First-principles data

| Crystal | Space group | System | Functional | Result |
|---|---|---|---|---|
| ScZrY2P2 | Immm | +1.6% isotropic strain within the (001) plane | PET-OMAD-S (machine-learned potential) | strain energy 5.827 meV/atom; ⟨σ∥⟩ (tension positive) 2.761 GPa |
| Al3AsSb2 | P3m1 | -2.4% isotropic strain within the (0001) plane | DFT (LDA) | strain energy 12.93 meV/atom; ⟨σ∥⟩ (tension positive) -3.378 GPa |
| orthorhombic AlAgO2 | - | shear strain of +2.4% between the [001] and [010] directions | DFT-PBEsol | strain energy 0.694 meV/atom; σ_shear 0.736 GPa |
| IrHfLiGe | F-43m | shear strain of +3% between the [001] and [110] directions | PET-MAD-S 1.6 (machine-learned potential) | strain energy 3.572 meV/atom; σ_shear 2.549 GPa |
| Ge2SiN4 | Fd-3m | +3% biaxial strain in the (111) plane, other dimensions held | DFT-r2SCAN | strain energy 35.52 meV/atom; ⟨σ∥⟩ (tension positive) 18.92 GPa |
| AlInP2 | R3m | +3% (11-20) biaxial strain, out-of-plane dimension fixed | GFN1-xTB (tight binding) | strain energy 20.20 meV/atom; ⟨σ∥⟩ (tension positive) 4.235 GPa |
| Ca2Cs4Te3S | Cm | shear strain of +3% between the [001] and [010] directions | PET-OMat-S (machine-learned potential) | strain energy 0.290 meV/atom; σ_shear 0.096 GPa |
| BiIn2Pt4Ti4Sb | I-4 | +4.5% axial strain along [110] at fixed cross-section | PET-OMAD-S (machine-learned potential) | strain energy 25.07 meV/atom; uniaxial stress σ (positive in tension) 8.671 GPa |
| coesite (SiO2) | C2/c | -0.5% biaxial strain in the (010) plane | PET-OMat-S+D3(BJ) (machine-learned potential) | strain energy 0.415 meV/atom; ⟨σ∥⟩ (tension positive) -1.183 GPa |
| WCaO4 | I41/a | uniaxial strain ∥ [001]: -1% | DFT-PBEsol | strain energy 0.444 meV/atom; uniaxial stress σ (positive in tension) -1.116 GPa |
| HfZnN2 | I-42d | +0.8% isotropic strain within the (001) plane | r2SCAN+D3(BJ) | strain energy 0.794 meV/atom; ⟨σ∥⟩ (tension positive) 1.185 GPa |
| SnGe | Imm2 | shear strain of +2.25% between the [010] and [100] directions | DFT-PBEsol | strain energy 1.075 meV/atom; σ_shear 0.535 GPa |
| Cu2ZnSiS2Te2 | C2 | +1.5% biaxial strain in the (001) plane, other dimensions held | DFT-PBEsol | strain energy 4.792 meV/atom; ⟨σ∥⟩ (tension positive) 2.315 GPa |
| wolframite-type NbScO4 | P2/c | uniaxial strain ∥ [001]: +1% | DFT-r2SCAN | strain energy 0.789 meV/atom; uniaxial stress σ (positive in tension) 2.174 GPa |
| Ta2SrBa3O9 | P-3m1 | -1% isotropic strain within the (0001) plane | PET-OMat-S (machine-learned potential) | strain energy 1.726 meV/atom; ⟨σ∥⟩ (tension positive) -1.746 GPa |
| wurtzite GaN | P63mc | shear strain of +4.5% between the [11-20] and [1-100] directions | GFN1-xTB (tight binding) | strain energy 4.527 meV/atom; σ_shear 2.480 GPa |